C14H10N4O4 in P-1, no. 2
functional: HSE06+BSE
EB of the lowest-lying direct exciton: 3.048 eV

ordered Ti2Al0.5Ga0.5 in Cmmm, no. 65, in the unit cell of V4AlGa
functional: DFT-r2SCAN
computed bandgap energy: 0.00 eV

TaCo2Al5 in I4/mmm, no. 139, at 1.5 gigapascals
functional: DFT-PBEsol
spectral reflectance at 589 nm: 55.97 %
n at 589 nm: 3.652
k at 589 nm: 3.397
n at 193 nm: 1.631
k at 193 nm: 2.686

HgMg3S3Te in P3m1, no. 156
functional: TASK
CBM effective mass: 0.28 m₀

Ba4Co in Fdd2, no. 43
functional: MACE-MPA-0 (machine-learned potential)
volume per atom: 51.5 Å3/atom

Mo4Cu3O12 in Im-3, no. 204
functional: BEEF-vdW
remark: doubtful: it includes the strain energy of another functional's geometry
formation energy per atom: -1.55 eV/atom

BaLaMn2S5 in P4/mmm, no. 123
functional: PBEsol+DMFT
largest lasting magnetic moment of any d shell in the paramagnetic regime: 3.859 μB
max. instantaneous d moment: 3.986 μB

RbKOsO2F4 in Cm, no. 8
functional: DFT-r2SCAN
computed bandgap energy: 1.70 eV